First-principles data

DFT-PBEsol predicts that CoFe in #221 (pure shear stress on the (112) plane in the [-1-11] direction) has a Cauchy shear stress at 1.4% shear strain of 0.99 GPa, a Cauchy shear stress at 3.5% shear strain of 2.34 GPa, a Cauchy shear stress at 7% shear strain of 4.30 GPa, a Cauchy shear stress at 10.5% shear strain of 5.69 GPa, a Cauchy shear stress at 14% shear strain of 6.48 GPa and a Cauchy shear stress at 17.5% shear strain of 6.63 GPa.
DFT-r2SCAN gives AlSb in #216 (pure shear stress on the (111) plane in the [1-10] direction) a Cauchy shear stress at 1.4% shear strain of 0.37 GPa, a Cauchy shear stress at 3.5% shear strain of 0.93 GPa, a Cauchy shear stress at 7% shear strain of 1.83 GPa, a Cauchy shear stress at 10.5% shear strain of 2.67 GPa, a Cauchy shear stress at 14% shear strain of 3.41 GPa and a Cauchy shear stress at 17.5% shear strain of 4.05 GPa.
DFT-r2SCAN gives VAl3 in #139 (tI8 D0₂₂, shear loading on (010) toward [100], all other stresses relaxed) a Cauchy shear stress at 21% shear strain of 24.3 GPa, a Cauchy shear stress at 24.5% shear strain of 25.1 GPa, a Cauchy shear stress at 28% shear strain of 24.9 GPa and a Cauchy shear stress at 31.5% shear strain of 23.2 GPa.
RPBE predicts that Mo5Si3 in #140 (W5Si3-type, (110)[1-11] shear, other stress components relaxed) has a Cauchy shear stress at 21% shear strain of 17.0 GPa, a Cauchy shear stress at 23.4% shear strain of 17.4 GPa, a Cauchy shear stress at 24.5% shear strain of 17.4 GPa, a Cauchy shear stress at 25.4% shear strain of 17.2 GPa and a Cauchy shear stress at 26.2% shear strain of 16.0 GPa.
RPBE predicts that Ru in #225 (sheared along [11-2] on (111) with all other stress components relaxed to a constant 2 GPa hydrostatic tension, stress and strain in excess of their hydrostatic values) has a Cauchy shear stress at 1.4% shear strain of 1.88 GPa, a Cauchy shear stress at 3.5% shear strain of 4.63 GPa and a Cauchy shear stress at 7% shear strain of 9.30 GPa.
DFT-r2SCAN predicts that GaSb in #216 ([11-2] shear on (111) at fixed hydrostatic p = 4 GPa, other σij relaxed, σ and ε taken with respect to the unsheared state at p) has a Cauchy shear stress at 1.4% shear strain of 0.41 GPa, a Cauchy shear stress at 3.5% shear strain of 0.98 GPa, a Cauchy shear stress at 7% shear strain of 1.84 GPa, a Cauchy shear stress at 10.5% shear strain of 2.54 GPa, a Cauchy shear stress at 14% shear strain of 3.08 GPa and a Cauchy shear stress at 17.5% shear strain of 3.45 GPa.
RPBE gives NbN in #225 ([1-10] shear on (110) at fixed hydrostatic p = 8 GPa, other σij relaxed, σ and ε taken with respect to the unsheared state at p) (remark: in r2SCAN the structure is unstable, or nearly so, even before it's strained) a Cauchy shear stress at 21% shear strain of 26.3 GPa and a Cauchy shear stress at 24.5% shear strain of 20.8 GPa.
RPBE predicts that an ordered alloy with Ge on 1 of 8 Ga sites in GaAs in #216 (neutral Ga7GeAs8 supercell, space group F-43m, (111)[11-2] shear, all other stress components relaxed) has a Cauchy shear stress at 42% shear strain of 4.51 GPa, a Cauchy shear stress at 45.5% shear strain of 4.49 GPa and a Cauchy shear stress at 49% shear strain of 4.20 GPa.
RPBE gives RuSi in Pm-3m (in shear on (110) along [001], other stresses relaxed) (remark: past the first instability in r2SCAN) a Cauchy shear stress at 35% shear strain of 14.4 GPa, a Cauchy shear stress at 38.5% shear strain of 14.3 GPa and a Cauchy shear stress at 42% shear strain of 14.0 GPa.
DFT-PBEsol predicts that AlP in #216 (pure shear stress on the (111) plane in the [-1-12] direction) has a Cauchy shear stress at 1.4% shear strain of 0.53 GPa, a Cauchy shear stress at 3.5% shear strain of 1.36 GPa, a Cauchy shear stress at 7% shear strain of 2.87 GPa, a Cauchy shear stress at 10.5% shear strain of 4.49 GPa, a Cauchy shear stress at 14% shear strain of 6.19 GPa and a Cauchy shear stress at 17.5% shear strain of 7.92 GPa.
RPBE gives Pd2Al3 in P-3m1 (D513 structure, in shear on (11-20) along [0001], other stresses relaxed) (remark: the indices depend on the axes' setting, which may be turned 180° about c from the usual one) a Cauchy shear stress at 1.4% shear strain of 0.83 GPa, a Cauchy shear stress at 3.5% shear strain of 2.07 GPa, a Cauchy shear stress at 7% shear strain of 3.99 GPa, a Cauchy shear stress at 10.5% shear strain of 5.70 GPa, a Cauchy shear stress at 14% shear strain of 6.91 GPa and a Cauchy shear stress at 15.8% shear strain of 7.33 GPa.
DFT-PBEsol predicts that ZnS in #216 (pure shear stress on the (111) plane in the [11-2] direction) has a Cauchy shear stress at 21% shear strain of 3.71 GPa, a Cauchy shear stress at 24.5% shear strain of 4.04 GPa, a Cauchy shear stress at 28% shear strain of 4.32 GPa, a Cauchy shear stress at 31.5% shear strain of 4.57 GPa, a Cauchy shear stress at 35% shear strain of 4.80 GPa and a Cauchy shear stress at 38.5% shear strain of 5.01 GPa.
DFT-PBEsol gives ZrN in #225 ([1-10] shear on (110) at fixed hydrostatic p = 4 GPa, other σij relaxed, σ and ε taken with respect to the unsheared state at p) a Cauchy shear stress at 1.4% shear strain of 3.40 GPa, a Cauchy shear stress at 3.5% shear strain of 8.54 GPa, a Cauchy shear stress at 7% shear strain of 16.9 GPa and a Cauchy shear stress at 10.5% shear strain of 23.9 GPa.
RPBE predicts that an ordered alloy with Sc on 1 of 6 Ga sites in GaN in #186 (wurtzite, charge-neutral Ga5ScN6 supercell, space group P31m, (10-10)[-12-10] shear, other stress components relaxed) has a Cauchy shear stress at 1.4% shear strain of 1.12 GPa, a Cauchy shear stress at 3.5% shear strain of 2.79 GPa, a Cauchy shear stress at 7% shear strain of 5.45 GPa, a Cauchy shear stress at 10.5% shear strain of 7.87 GPa, a Cauchy shear stress at 14% shear strain of 9.96 GPa and a Cauchy shear stress at 17.5% shear strain of 11.7 GPa.
DFT-r2SCAN gives Sn in #141 (white-tin-type structure, (110)[001] shear, other stresses relaxed) a Cauchy shear stress at 1.4% shear strain of 0.39 GPa, a Cauchy shear stress at 3.5% shear strain of 0.94 GPa and a Cauchy shear stress at 7% shear strain of 1.75 GPa.
DFT-r2SCAN gives TiB2 in #191 (AlB2-type, (0001)[2-1-10] shear, other stress components relaxed) a Cauchy shear stress at 1.4% shear strain of 3.72 GPa, a Cauchy shear stress at 3.5% shear strain of 9.23 GPa, a Cauchy shear stress at 7% shear strain of 18.0 GPa, a Cauchy shear stress at 10.5% shear strain of 26.0 GPa, a Cauchy shear stress at 14% shear strain of 32.7 GPa and a Cauchy shear stress at 17.5% shear strain of 38.3 GPa.
DFT-PBEsol predicts that Ga2O3 in #167 (corundum phase, relaxed shear deformation on the (0001) plane in the [2-1-10] direction) has a Cauchy shear stress at 1.4% shear strain of 1.10 GPa, a Cauchy shear stress at 3.5% shear strain of 2.72 GPa, a Cauchy shear stress at 7% shear strain of 5.30 GPa, a Cauchy shear stress at 10.5% shear strain of 7.52 GPa, a Cauchy shear stress at 12.2% shear strain of 8.40 GPa and a Cauchy shear stress at 14% shear strain of 9.08 GPa.
DFT-PBEsol predicts that InSb in F-43m (in shear on (111) along [11-2], other stresses relaxed) has a Cauchy shear stress at 1.4% shear strain of 0.23 GPa, a Cauchy shear stress at 3.5% shear strain of 0.56 GPa, a Cauchy shear stress at 7% shear strain of 1.03 GPa, a Cauchy shear stress at 10.5% shear strain of 1.44 GPa, a Cauchy shear stress at 14% shear strain of 1.76 GPa and a Cauchy shear stress at 17.5% shear strain of 2.02 GPa.
DFT-PBEsol gives TiO2 in #141 (anatase structure, shear on the (010) plane along [100], all other stress components relaxed) (remark: past the first instability in r2SCAN) a Cauchy shear stress at 38.5% shear strain of 19.8 GPa, a Cauchy shear stress at 42% shear strain of 19.9 GPa and a Cauchy shear stress at 45.5% shear strain of 19.1 GPa.
DFT-PBEsol predicts that BP in #216 (pure shear stress on the (111) plane in the [1-10] direction) has a Cauchy shear stress at 21% shear strain of 23.3 GPa, a Cauchy shear stress at 24.5% shear strain of 24.9 GPa, a Cauchy shear stress at 28% shear strain of 25.9 GPa, a Cauchy shear stress at 31.5% shear strain of 26.6 GPa, a Cauchy shear stress at 35% shear strain of 26.8 GPa and a Cauchy shear stress at 38.5% shear strain of 25.9 GPa.